Relaxed structures from a DFT study of SiCl2OC(CH3)(CHC(CH3)(O)) adsorbed on Sc/Si-terminated ScSi(010) (axes c < a < b)

They can include metastable forms and reference structures, such as a clean host or a free molecule. Learned potentials proposed many of the starting structures, and made any amorphous part.

A slab (C5Cl2H7O2Sc44Si45), relaxed in rev-vdW-DF2 with the first 44 atoms held:
105
Lattice="13.552 0 0 -4.034 11.804 0 0 0 25" pbc="T T F"
Sc 0.741 0.536 6
Sc 8.998 1.61 6
Sc 3.703 2.683 6
Sc 11.96 3.756 6
Sc 6.666 4.829 6
Sc 1.371 5.902 6
Sc 9.628 6.975 6
Sc 4.334 8.048 6
Sc -0.961 9.121 6
Sc 7.296 10.194 6
Sc 2.001 11.267 6
Si 3.388 0 6.562
Si 11.645 1.073 6.562
Si 6.35 2.146 6.562
Si 1.056 3.219 6.562
Si 9.313 4.292 6.562
Si 4.018 5.365 6.562
Si -1.276 6.439 6.562
Si 6.981 7.512 6.562
Si 1.686 8.585 6.562
Si 9.943 9.658 6.562
Si 4.649 10.731 6.562
Si 10.164 0 8.182
Si 4.869 1.073 8.182
Si -0.425 2.146 8.182
Si 7.832 3.219 8.182
Si 2.537 4.292 8.182
Si 10.794 5.365 8.182
Si 5.5 6.439 8.182
Si 0.205 7.512 8.182
Si 8.462 8.585 8.182
Si 3.167 9.658 8.182
Si -2.127 10.731 8.182
Sc 7.517 0.536 8.744
Sc 2.222 1.61 8.744
Sc 10.479 2.683 8.744
Sc 5.184 3.756 8.744
Sc -0.11 4.829 8.744
Sc 8.147 5.902 8.744
Sc 2.852 6.975 8.744
Sc -2.442 8.048 8.744
Sc 5.815 9.121 8.744
Sc 0.52 10.194 8.744
Sc 8.777 11.267 8.744
Sc 10.155 0.001 10.944
Sc 4.859 1.081 10.934
Sc 7.828 3.22 10.943
Sc 2.535 4.293 10.949
Sc 10.793 5.355 10.947
Sc 5.512 6.426 10.918
Sc 8.488 8.581 10.93
Sc 3.156 9.662 10.927
Sc -0.435 2.144 10.954
Sc 0.213 7.516 10.958
Sc -2.125 10.729 10.951
Si 5.834 9.125 11.426
Si 7.514 0.54 11.488
Si 2.211 1.616 11.508
Si 10.475 2.66 11.532
Si 5.177 3.771 11.53
Si -0.109 4.829 11.501
Si 8.149 5.904 11.51
Si 2.845 6.966 11.493
Si -2.423 8.045 11.516
Si 0.515 10.187 11.512
Si 8.773 11.273 11.488
Si 4.388 8.038 12.947
Si 7.278 10.182 13.028
Si 1.367 5.923 13.143
Si 9.641 6.957 13.15
Si 1.98 11.297 13.083
Si 0.718 0.531 13.173
Si 8.974 1.565 13.161
Si 3.695 2.715 13.183
Si 11.957 3.723 13.192
Si 6.669 4.845 13.163
Si -0.921 9.115 13.207
Sc 3.379 0.019 13.572
Sc 6.344 2.151 13.569
Sc 1.055 3.228 13.591
Sc 9.302 4.272 13.583
Sc -1.272 6.423 13.591
Sc 9.919 9.644 13.6
Sc 11.598 0.978 13.749
Sc 6.996 7.547 13.672
Sc 4.037 5.484 13.792
Sc 1.904 8.666 13.812
Sc 4.553 10.575 13.762
O 3.903 6.349 15.613
C 3.412 9.614 15.689
O 4.905 9.612 15.679
H 3.427 11.779 16.013
C 2.905 7.029 16.148
Cl 7.593 8.352 16.094
Cl 11.059 0.07 16.185
C 2.709 8.411 16.174
H 1.58 5.342 16.284
C 2.969 10.864 16.438
H 1.879 10.993 16.359
H 1.836 8.679 16.782
C 1.94 6.163 16.926
Si 5.995 9.816 16.984
H 1.077 6.721 17.314
H 3.24 10.826 17.512
H 2.478 5.707 17.773

A slab (C5Cl2H7O2Sc44Si45), relaxed in rev-vdW-DF2 with the first 44 atoms held:
105
Lattice="13.552 0 0 -4.034 11.804 0 0 0 25" pbc="T T F"
Sc 0.741 0.536 6
Sc 8.998 1.61 6
Sc 3.703 2.683 6
Sc 11.96 3.756 6
Sc 6.666 4.829 6
Sc 1.371 5.902 6
Sc 9.628 6.975 6
Sc 4.334 8.048 6
Sc -0.961 9.121 6
Sc 7.296 10.194 6
Sc 2.001 11.267 6
Si 3.388 0 6.562
Si 11.645 1.073 6.562
Si 6.35 2.146 6.562
Si 1.056 3.219 6.562
Si 9.313 4.292 6.562
Si 4.018 5.365 6.562
Si -1.276 6.439 6.562
Si 6.981 7.512 6.562
Si 1.686 8.585 6.562
Si 9.943 9.658 6.562
Si 4.649 10.731 6.562
Si 10.164 0 8.182
Si 4.869 1.073 8.182
Si -0.425 2.146 8.182
Si 7.832 3.219 8.182
Si 2.537 4.292 8.182
Si 10.794 5.365 8.182
Si 5.5 6.439 8.182
Si 0.205 7.512 8.182
Si 8.462 8.585 8.182
Si 3.167 9.658 8.182
Si -2.127 10.731 8.182
Sc 7.517 0.536 8.744
Sc 2.222 1.61 8.744
Sc 10.479 2.683 8.744
Sc 5.184 3.756 8.744
Sc -0.11 4.829 8.744
Sc 8.147 5.902 8.744
Sc 2.852 6.975 8.744
Sc -2.442 8.048 8.744
Sc 5.815 9.121 8.744
Sc 0.52 10.194 8.744
Sc 8.777 11.267 8.744
Sc -0.418 2.14 10.917
Sc 7.816 3.216 10.941
Sc 2.542 4.293 10.948
Sc 10.79 5.366 10.898
Sc 8.461 8.589 10.941
Sc 6.129 11.79 10.949
Sc 4.858 1.074 10.953
Sc 5.498 6.438 10.955
Sc 0.208 7.514 10.953
Sc 3.173 9.654 10.95
Sc -2.13 10.739 10.95
Si -0.087 4.848 11.449
Si 7.516 0.537 11.498
Si 2.211 1.622 11.518
Si 10.453 2.66 11.452
Si 5.181 3.758 11.516
Si 8.131 5.887 11.486
Si 2.85 6.975 11.51
Si -2.425 8.045 11.504
Si 5.828 9.119 11.531
Si 0.516 10.186 11.505
Si 8.768 11.277 11.528
Si 11.963 3.748 12.886
Si 9.61 6.971 13.012
Si 0.738 0.541 13.145
Si 8.996 1.629 13.141
Si 3.671 2.688 13.195
Si 6.692 4.824 13.17
Si 1.339 5.904 13.162
Si 4.349 8.048 13.188
Si -0.948 9.076 13.174
Si 7.302 10.225 13.174
Si 2.001 11.264 13.172
Sc 6.342 2.147 13.583
Sc 4.016 5.366 13.588
Sc 1.692 8.581 13.595
Sc 9.97 9.632 13.648
Sc 4.651 10.747 13.592
Sc -0.655 11.784 13.584
Sc 0.956 3.245 13.693
Sc 9.459 4.342 13.676
Sc 7.034 7.509 13.73
Sc 11.663 1.208 13.797
Sc -1.455 6.259 13.832
O 11.987 2.195 15.534
C 11.023 5.136 15.609
H 1.103 2.166 15.742
H 8.824 4.889 15.785
C -0.821 3.219 15.947
O 11.135 6.579 15.865
Si 10.167 8.002 15.871
H 9.844 3.395 16.026
C -1.231 4.543 15.991
C 9.788 4.49 16.189
Cl 7.88 7.358 16.181
H -0.513 5.243 16.432
C 0.553 2.839 16.453
H 1.173 3.712 16.703
H 0.468 2.201 17.348
H 9.701 4.644 17.279
Cl 10.484 8.545 17.917

A slab (C5Cl2H7O2Sc44Si45), relaxed in rev-vdW-DF2 with the first 44 atoms held:
105
Lattice="13.552 0 0 -4.034 11.804 0 0 0 25" pbc="T T F"
Sc 0.741 0.536 6
Sc 8.998 1.61 6
Sc 3.703 2.683 6
Sc 11.96 3.756 6
Sc 6.666 4.829 6
Sc 1.371 5.902 6
Sc 9.628 6.975 6
Sc 4.334 8.048 6
Sc -0.961 9.121 6
Sc 7.296 10.194 6
Sc 2.001 11.267 6
Si 3.388 0 6.562
Si 11.645 1.073 6.562
Si 6.35 2.146 6.562
Si 1.056 3.219 6.562
Si 9.313 4.292 6.562
Si 4.018 5.365 6.562
Si -1.276 6.439 6.562
Si 6.981 7.512 6.562
Si 1.686 8.585 6.562
Si 9.943 9.658 6.562
Si 4.649 10.731 6.562
Si 10.164 0 8.182
Si 4.869 1.073 8.182
Si -0.425 2.146 8.182
Si 7.832 3.219 8.182
Si 2.537 4.292 8.182
Si 10.794 5.365 8.182
Si 5.5 6.439 8.182
Si 0.205 7.512 8.182
Si 8.462 8.585 8.182
Si 3.167 9.658 8.182
Si -2.127 10.731 8.182
Sc 7.517 0.536 8.744
Sc 2.222 1.61 8.744
Sc 10.479 2.683 8.744
Sc 5.184 3.756 8.744
Sc -0.11 4.829 8.744
Sc 8.147 5.902 8.744
Sc 2.852 6.975 8.744
Sc -2.442 8.048 8.744
Sc 5.815 9.121 8.744
Sc 0.52 10.194 8.744
Sc 8.777 11.267 8.744
Sc -0.416 2.126 10.919
Sc 2.557 4.291 10.946
Sc 10.784 5.363 10.907
Sc 0.206 7.52 10.93
Sc 8.449 8.592 10.94
Sc -2.13 10.74 10.94
Sc 4.87 1.079 10.951
Sc 7.833 3.224 10.962
Sc 5.497 6.44 10.953
Sc 3.168 9.661 10.956
Sc 6.134 11.794 10.95
Si -0.08 4.837 11.446
Si 7.52 0.54 11.508
Si 2.219 1.616 11.532
Si 10.462 2.665 11.458
Si 5.195 3.757 11.523
Si 8.146 5.894 11.504
Si 2.842 6.982 11.508
Si -2.449 8.055 11.475
Si 5.812 9.127 11.516
Si 0.52 10.19 11.496
Si 8.781 11.266 11.537
Si 11.981 3.74 12.906
Si 1.359 5.896 13.106
Si 9.611 7 13.059
Si -0.967 9.089 13.067
Si 0.741 0.533 13.154
Si 9.011 1.64 13.174
Si 3.691 2.68 13.194
Si 6.712 4.824 13.202
Si 4.307 8.055 13.188
Si 7.308 10.22 13.197
Si 1.996 11.252 13.178
Sc 6.349 2.139 13.595
Sc 4.024 5.367 13.587
Sc 6.973 7.526 13.576
Sc 4.655 10.745 13.589
Sc -0.653 11.77 13.591
Sc 11.655 1.15 13.671
Sc -1.378 6.325 13.683
Sc 1.609 8.554 13.713
Sc 9.994 9.626 13.729
Sc 0.96 3.251 13.785
Sc 9.556 4.373 13.79
O -0.015 3.358 15.54
C 10.899 5.162 15.683
H 12.73 0.841 15.769
O -1.552 6.176 15.8
C 12.35 2.99 15.999
H 8.725 5.109 15.99
C 11.222 3.791 16.096
H 9.445 6.719 16.146
Cl 0.644 8.19 16.214
Cl -2.849 9.196 16.186
C 9.627 5.657 16.358
C 12.288 1.563 16.503
H 10.382 3.289 16.592
H 11.273 1.246 16.783
Si -1.349 7.357 17.033
H 12.948 1.432 17.377
H 9.625 5.495 17.454

A slab (C5Cl2H7O2Sc44Si45), relaxed in rev-vdW-DF2 with the first 44 atoms held:
105
Lattice="13.552 0 0 -4.034 11.804 0 0 0 25" pbc="T T F"
Sc 0.741 0.536 6
Sc 8.998 1.61 6
Sc 3.703 2.683 6
Sc 11.96 3.756 6
Sc 6.666 4.829 6
Sc 1.371 5.902 6
Sc 9.628 6.975 6
Sc 4.334 8.048 6
Sc -0.961 9.121 6
Sc 7.296 10.194 6
Sc 2.001 11.267 6
Si 3.388 0 6.562
Si 11.645 1.073 6.562
Si 6.35 2.146 6.562
Si 1.056 3.219 6.562
Si 9.313 4.292 6.562
Si 4.018 5.365 6.562
Si -1.276 6.439 6.562
Si 6.981 7.512 6.562
Si 1.686 8.585 6.562
Si 9.943 9.658 6.562
Si 4.649 10.731 6.562
Si 10.164 0 8.182
Si 4.869 1.073 8.182
Si -0.425 2.146 8.182
Si 7.832 3.219 8.182
Si 2.537 4.292 8.182
Si 10.794 5.365 8.182
Si 5.5 6.439 8.182
Si 0.205 7.512 8.182
Si 8.462 8.585 8.182
Si 3.167 9.658 8.182
Si -2.127 10.731 8.182
Sc 7.517 0.536 8.744
Sc 2.222 1.61 8.744
Sc 10.479 2.683 8.744
Sc 5.184 3.756 8.744
Sc -0.11 4.829 8.744
Sc 8.147 5.902 8.744
Sc 2.852 6.975 8.744
Sc -2.442 8.048 8.744
Sc 5.815 9.121 8.744
Sc 0.52 10.194 8.744
Sc 8.777 11.267 8.744
Sc 10.17 0.002 10.937
Sc 4.875 1.085 10.942
Sc 7.826 3.203 10.933
Sc 10.794 5.348 10.921
Sc 0.211 7.512 10.948
Sc 8.46 8.578 10.915
Sc 3.176 9.654 10.947
Sc -2.119 10.734 10.931
Sc -0.424 2.16 10.954
Sc 2.518 4.298 10.954
Sc 5.489 6.446 10.955
Si 8.121 5.883 11.445
Si 7.524 0.532 11.505
Si 2.215 1.605 11.503
Si 10.488 2.679 11.527
Si 5.179 3.77 11.502
Si 2.847 6.975 11.518
Si -2.427 8.046 11.493
Si 5.815 9.109 11.511
Si 0.527 10.202 11.475
Si 8.801 11.275 11.478
Si -0.131 4.846 11.552
Si 9.609 6.919 12.957
Si 7.319 10.217 13.01
Si 6.659 4.868 13.149
Si -0.954 9.161 13.087
Si 0.746 0.495 13.152
Si 9 1.607 13.154
Si 3.701 2.686 13.169
Si 11.949 3.77 13.199
Si 1.337 5.916 13.203
Si 4.356 8.036 13.181
Si 2.003 11.272 13.162
Sc 3.388 -0.001 13.58
Sc 6.357 2.166 13.572
Sc 1.052 3.196 13.593
Sc 9.294 4.295 13.57
Sc 4.003 5.366 13.596
Sc 1.687 8.599 13.588
Sc 4.677 10.713 13.649
Sc 11.654 1.036 13.722
Sc 9.86 9.508 13.715
Sc -1.405 6.556 13.855
Sc 7.159 7.646 13.85
H 7.672 6.187 15.64
O -2.065 7.342 15.61
C 8.555 8.229 15.614
O 7.239 8.795 15.917
Si 6.237 10.167 15.871
H 9.421 6.29 16.035
C 8.456 6.805 16.145
C -2.495 8.504 16.101
C 9.738 8.961 16.095
Cl 11.722 0.21 16.166
H -0.553 9.432 16.175
H 9.56 9.92 16.591
C -1.44 9.305 16.819
H -1.807 10.291 17.138
H 8.172 6.829 17.212
H -1.115 8.747 17.713
Cl 5.564 10.118 17.903
